{"compound": "BaAu2SnSe3S", "space_group": "P1", "method": "GW (G₀W₀@r2SCAN)", "theoretical band gap [eV]": 2.0}
{"compound": "LaPdAgSn2(100) slab", "space_group": "No. 129", "system": "d_slab = 9.1 Å", "method": "r2SCAN+SOC", "theoretical band gap [eV]": 0.0}